According to rev-vdW-DF2, MoF6 adsorbed on bare C54-TiSi2(001) (coverage 0.64 per nm², reacted: split into MoF4 (on Si and Ti) and 2 × F (on Ti), 2 Mo-F bonds opened) (remark: not checked against measurements; the thin slab distorts; the surface is metastable, as it has a lower form; other products may be lower) has a reactive chemisorption energy, gas-phase reference (negative = exothermic) of -6.77 eV.
At the r2SCAN on r2SCAN+rVV10 geometries level, one NH3 molecule in porous organosilicate glass (SiCOH) with two methyl groups to three Si (modelled as Si27C18O45H54) (at one cell's lowest site, centred 2.56 Å from the nearest atom of the undisturbed glass, closest contact H to O 2.30 Å) (remark: not checked against measurements; the glass is a bond-switching model) shows a binding energy of the dissolved species in the host (free gas as zero, negative if bound) of -0.22 eV.
According to rev-vdW-DF2, CHCHCHCHC(C)O on the (211) surface of iridium has a net atoms-in-molecules (AIM) charge of the adsorbate of -0.75 e, a work function change upon adsorption at one adsorbate per 1.09 nm² of -0.28 eV and a highest unscaled harmonic adsorbate frequency ω_max of 3045 cm^-1.
According to r2SCAN meta-GGA, monoclinic (P21/c) Hf0.5Zr0.5O2 where Nb occupies 12.5% of the cation sites and N occupies 6.25% of the anion sites (stress-free, Hf14Zr14Nb4O60N4 SQS supercell, one configuration) has an orientationally averaged static dielectric constant, clamped cell of 21.2, a minimum principal static dielectric constant (clamped, constant strain) of 16.7, an intermediate principal static dielectric constant at constant strain of 22.8 and a largest principal static relative permittivity ε^S of 24.0.
At the HSE06 hybrid DFT level, the point defect H_i in t-Te (remark: an unsure finite-size correction; spin-orbit coupling matters here, and is left out; a charge may not be stable; this method missed its lab check) shows a (1+/0) CTL above the VBM of 0.56 eV, a donor ionization energy (1+/0) of 0.16 eV, an acceptor ionization energy (0/1-) of 0.59 eV and a (0/1-) CTL below the CBM of 0.13 eV.
According to r2SCAN+rVV10, an unsupported 6-cation-layer ZrO2 (010) slab cleaved from the monoclinic P21/c phase (NH3 coverage of 2 per 27 Å² on each side) (remark: not checked against measurements) has a mean cation q_Bader (cation layer 1 from the surface, two-face average) of 2.63 e, a mean cation q_Bader (cation layer 2 from the surface, two-face average) of 2.67 e and a mean cation q_Bader (cation layer 3 from the surface, two-face average) of 2.67 e.
At the transition-state theory on PBE0-D3(BJ) level, the gas-phase reaction ZnMe2 + H2S → ZnMe(SH) + CH4 (remark: not checked against measurements; the barrier from the reactants' complex may be much higher) shows a log10 of the rate per molecule in s⁻¹ at a co-reactant partial pressure of 100 Pa and 200 °C of -3.6, a log10 of the rate per molecule in s⁻¹ at a co-reactant partial pressure of 100 Pa and 300 °C of -2.4 and a log10 of the rate per molecule in s⁻¹ at a co-reactant partial pressure of 100 Pa and 400 °C of -1.4.
According to transition-state theory with Eckart tunneling on PW6B95-D3(BJ)//ωB97X-D3(BJ), the gas-phase abstraction WF6 + SiH3 → WF5 + SiH3F (remark: not checked against measurements; strong spin-orbit coupling is left out) has a log10 rate constant (cm3 molecule-1 s-1, 100 °C, high-P limit) of -15.0, a log10 rate constant (cm3 molecule-1 s-1, 200 °C, high-P limit) of -14.5, a log10 rate constant (cm3 molecule-1 s-1, 300 °C, high-P limit) of -14.1 and a log10 rate constant (cm3 molecule-1 s-1, 400 °C, high-P limit) of -13.8.